DFT results

Q: What does r2SCANh give for Pb₂Y₁₅In₁₅O₄₈ [P1]?
A: The enthalpy of formation is -2.72 eV per atom.

Task: estimate the r2SCAN+rVV10 result for HgBe3Te4 [P-4m2].
Answer: calculated density 6.08 g/cm3, energy relative to the most stable decomposition products 41 meV/atom and cohesive energy Ec 3.15 eV per atom

Task: estimate the r2SCAN meta-GGA result for CrC₁₆S₇F₄₈ [P1].
Answer: optical dielectric constant calculated with r2SCAN 2.15

Q: What does r2SCAN+U give for Cs₈Mo₃AsO₁₆ [P-1] (treated as non-magnetic)?
A: The calculated direct band gap is 4.40 eV.

Task: estimate the r2SCAN meta-GGA result for LaYAl2O6 [Pmn21].
Answer: bulk modulus B 201 GPa

Q: What does r2SCAN+rVV10 give for EuGe₁₆Te₃₁ [P1]?
A: The enthalpy of formation is -0.08 eV per atom.

Task: estimate the r2SCAN+rVV10 result for V2SiTe4 [P-1].
Answer: net magnetic moment μ 0.00 μB/atom

Task: estimate the r2SCAN meta-GGA result for a neutral v(N) center in ordered Hf₀.₁₂₅Ti₀.₈₇₅N [Fm-3m].
Answer: vacancy-induced change in total magnetic moment 0.00 μB

Task: estimate the r2SCAN meta-GGA result for CoRhGe₂ [P2₁/m].
Answer: maximum atomic magnetic moment μ_max 1.09 μB, magnetic polarization J 0.00 T, abs((N_↑ − N_↓)/(N_↑ + N_↓)) at EF 0.00 % and energetic preference for ferromagnetism over the lowest-lying alternative ordering -72 meV per magnetic atom

Q: What does r2SCAN meta-GGA give for germania [Pbcn]?
A: The calculated density is 6.26 g/cm3, the energy relative to the most stable decomposition products is 26 meV/atom and the cohesive energy Ec is 4.94 eV per atom.
When GeO2 (phase not stated) is measured, the density is 4.228 g/cm³ (298 K) and the cohesive energy is 5.01 eV per atom (heats of formation).

Task: estimate the HSE06 hybrid DFT result for NaSrHfTaO₆ [P2₁].
Answer: calculated VBM–CBM gap 5.05 eV

Q: What does r2SCAN meta-GGA give for the (11-20) surface of LaWN3 [R3c]?
A: The surface energy σ is 1.43 J m-2.

Task: estimate the r2SCAN+rVV10 result for thallium(I) tungstate [P-3m1].
Answer: calculated density 8.11 g/cm3, energy relative to the most stable decomposition products 12 meV/atom and cohesive energy Ec 5.25 eV per atom
In experiments on Tl2WO4 (hexagonal), the density is 7.854 g/cm³.

Q: What does r2SCAN meta-GGA give for LaFe₂Si₂ [I4/mmm]?
A: The enthalpy of formation is -0.48 eV per atom.

Q: What does r2SCAN+rVV10 give for Rb2HgCd2Te4 [Ibam]?
A: The calculated density is 5.65 g/cm3, the energy relative to the most stable decomposition products is 14 meV/atom and the cohesive energy Ec is 2.41 eV per atom.

Task: estimate the r2SCAN meta-GGA result for ordered Mg₀.₅Zn₀.₅CN₂ [I2₁2₁2₁].
Answer: enthalpy of formation -0.40 eV per atom